DFT-LDA gives a 4-layer stack of WS2 in AbA BcB CaC BcB stacking (sites lettered from the bottom, anions in capitals) (remark: not checked against measurements) a vdW gap d_vdW between layers 1 and 2 from the bottom (atomic plane to atomic plane) of 2.936 Å, a vdW gap d_vdW between layers 2 and 3 from the bottom (atomic plane to atomic plane) of 2.940 Å and a vdW gap d_vdW between layers 3 and 4 from the bottom (atomic plane to atomic plane) of 2.936 Å.
DFT-LDA gives a 4-layer stack of BN in Ab Ca Ac Ca stacking (sites lettered from the bottom, anions in capitals) (remark: not checked against measurements) a vdW gap d_vdW between layers 1 and 2 from the bottom (atomic plane to atomic plane) of 3.223 Å, a vdW gap d_vdW between layers 2 and 3 from the bottom (atomic plane to atomic plane) of 3.247 Å and a vdW gap d_vdW between layers 3 and 4 from the bottom (atomic plane to atomic plane) of 3.247 Å.
DFT-LDA predicts that a 4-layer stack of WSe2 in AbA BcB AbA BaB stacking (sites lettered from the bottom, anions in capitals) (remark: not checked against measurements) has a vdW gap d_vdW between layers 1 and 2 from the bottom (atomic plane to atomic plane) of 3.081 Å, a vdW gap d_vdW between layers 2 and 3 from the bottom (atomic plane to atomic plane) of 3.089 Å and a vdW gap d_vdW between layers 3 and 4 from the bottom (atomic plane to atomic plane) of 3.065 Å.